DFT results

Q: What does optB88-vdW on rev-vdW-DF2 geometries give for an ordered monolayer of the thiol C12H10S (R-SH → RS* + H*, R = biphenyl-4-yl, H* on a surface anion) on Al2O3(0001) (α phase, clean surface) (coverage 5.11 molecules nm⁻², 2 per surface cell) (remark: this kind of calculation missed its lab check; such changes were mostly too negative)?
A: The change in work function on coating (the step in the vacuum level, with no band bending) is 0.58 eV.

Q: What does rev-vdW-DF2 give for an ordered monolayer of the phosphonic acid C4H11O3P (R-PO(OH)2 → RPO3H* + ½ H2, R = butyl) on bare Cu(100) substrate (coverage 4.51 molecules nm⁻², 2 per surface cell) (remark: this kind of calculation missed its lab check; such changes were mostly too negative)?
A: The change in work function on coating is -0.96 eV.

Q: What does r2SCAN+rVV10 on rev-vdW-DF2 geometries give for an ordered monolayer of the amine C12H27N (R-NH2 → RNH2*, R = dodecyl) on clean (-111) surface of monoclinic HfO2 (coverage 2.29 molecules nm⁻², 1 per surface cell) (remark: this kind of calculation missed its lab check; such changes were mostly too negative)?
A: The change in work function on coating (the step in the vacuum level, with no band bending) is -1.72 eV.

Task: estimate the optB88-vdW on rev-vdW-DF2 geometries result for an ordered monolayer of the phosphonic acid C18H39O3P (R-PO(OH)2 → RPO3H* + H*, R = octadecyl, H* on a surface anion) on unfunctionalized Cu2O(111) (coverage 3.23 molecules nm⁻², 1 per surface cell) (remark: this kind of calculation missed its lab check; such changes were mostly too negative; a non-stoichiometric surface may be more stable; includes a rearrangement of the surface).
Answer: change in work function on coating (the step in the vacuum level, with no band bending) -0.88 eV

Q: What does BEEF-vdW on rev-vdW-DF2 geometries give for an ordered monolayer of the thiol C11H22S (R-SH → RS* + H*, R = undec-10-enyl, H* on a surface anion) on bare monoclinic WO3(001) (3.69 molecules per nm², 2 per cell) (remark: this kind of calculation missed its lab check; such changes were mostly too negative; protons moved, so the layer isn't quite the equation's product)?
A: The change in work function on coating (the step in the vacuum level, with no band bending) is -1.69 eV.

Task: estimate the r2SCAN+rVV10 on rev-vdW-DF2 geometries result for an ordered monolayer of the phosphonic acid C10H6F17O3P (R-PO(OH)2 → RPO3H* + H*, R = 1H,1H,2H,2H-perfluorodecyl, H* on a surface anion) on bare anatase TiO2(101) (2.07 molecules per nm², 2 per cell) (remark: this kind of calculation missed its lab check; such changes were mostly too negative).
Answer: change in work function on coating (the step in the vacuum level, with no band bending) 0.06 eV

Task: estimate the rev-vdW-DF2 result for an ordered monolayer of the silanetriol C8H20O3Si (O-H* + R-Si(OH)3 → O-Si(OH)2R* + H2O, R = octyl) on hydroxylated α-quartz SiO2(0001) (9.7 geminal silanols/nm²) (coverage 4.87 molecules nm⁻², 1 per surface cell) (remark: this kind of calculation missed its lab check; such changes were mostly too negative; the silanes aren't cross-linked).
Answer: change in work function on coating (the step in the vacuum level, with no band bending) -0.97 eV

Task: estimate the r2SCAN+rVV10 on rev-vdW-DF2 geometries result for an ordered monolayer of the phosphonic acid C10H6F17O3P (R-PO(OH)2 → RPO3* + H2, R = 1H,1H,2H,2H-perfluorodecyl) on bare Mo(110) (2.38 molecules per nm², 1 per cell) (remark: this kind of calculation missed its lab check; such changes were mostly too negative).
Answer: change in work function on coating -0.55 eV

Q: What does r2SCAN+rVV10 on rev-vdW-DF2 geometries give for an ordered monolayer of the phosphonic acid C2H7O3P (R-PO(OH)2 → RPO3H* + ½ H2, R = ethyl) on bare Ru(0001) substrate (coverage 3.97 molecules nm⁻², 1 per surface cell) (remark: this kind of calculation missed its lab check; such changes were mostly too negative)?
A: The change in work function on coating is -2.56 eV.

Task: estimate the rev-vdW-DF2 result for an ordered monolayer of the carboxylic acid C3H6O2 (R-COOH → RCOO* + ½ H2, R = ethyl) on bare Co(0001) substrate (coverage 4.76 molecules nm⁻², 1 per surface cell) (remark: this kind of calculation missed its lab check; such changes were mostly too negative).
Answer: change in work function on coating -1.60 eV

Q: What does BEEF-vdW on rev-vdW-DF2 geometries give for an ordered monolayer of the phosphonic acid C12H27O3P (R-PO(OH)2 → RPO3* + H2, R = dodecyl) on bare W(110) substrate (coverage 4.04 molecules nm⁻², 2 per surface cell) (remark: this kind of calculation missed its lab check; such changes were mostly too negative)?
A: The change in work function on coating is -1.57 eV.

Q: What does BEEF-vdW on rev-vdW-DF2 geometries give for an ordered monolayer of the phosphonic acid C4H11O3P (R-PO(OH)2 → RPO3* + H2, R = butyl) on unfunctionalized TiN(100) (coverage 3.74 molecules nm⁻², 1 per surface cell) (remark: this kind of calculation missed its lab check; such changes were mostly too negative)?
A: The change in work function on coating is 0.77 eV.